DFT results

Task: estimate the LDA on rescaled PBEsol geometries result for the step along [001] on the (110) surface of Rh in Fm-3m (unreconstructed, one layer high, from the vicinal (650) surface with terraces 14.7 Å wide) (remark: rough, as it depends on the slab's thickness; such dipoles came out smaller than the few measured ones).
Answer: step dipole moment per period (positive if it lowers the work function) 0.021 D